Simulation summary

As measured, LiF (NaCl structure, Fm-3m) has a band gap of 13.6 eV. According to PBEsol, LiF (space group P63/mmc) has a calculated electronic band gap of 7.59 eV.